formula	space group	system	theory	remark	result	experimental value
2H-MoSe2	-	-	r2SCAN+rVV10	-	atomic volume 20.6 Å³/atom	-
orthorhombic Cu2SrSe2	Pnma, #62	-	r²SCAN	-	magnetic moment 0.00 μB per atom	-
orthorhombic AlAuY	Pnma, #62	-	r²SCAN	-	bulk modulus K 101 GPa	-
monoclinic Al2Ag2Te3Se	C2, #5	-	G0W0 from r2SCAN (with r2SCAN's spin-orbit coupling added)	-	theoretical spin-orbit-corrected G0W0 minimum direct gap 2.17 eV; theoretical difference between the direct and fundamental band gaps (G0W0+SOC) 0.00 eV	-
cubic ordered Cd0.75Zn0.25S	P-43m, #215	(310) facet	r²SCAN	perhaps lowered by a distortion	surface energy σ 0.65 J/m²	-
orthorhombic SnTe	Cmcm, #63	-	HSE	-	theoretical band gap 0.17 eV	SnTe (Fm-3m): band gap = 0.18 eV
tetragonal ordered InSb0.5P0.5	I-42d, #122	-	the study of doping limits (r2SCAN, against HSE06's band edges)	-	depth of the n-type pinning level below the bottom of the conduction band -0.89 eV; p-type pinning energy relative to the VBM -0.56 eV	-
rhombohedral AlFe3Tb2	R-3m, #166	-	r²SCAN	-	D_calc 8.16 g/cc; formation energy ΔE_cp relative to the most competing phases 42 meV per atom; DOS(E_F) 0.69 per eV per atom	-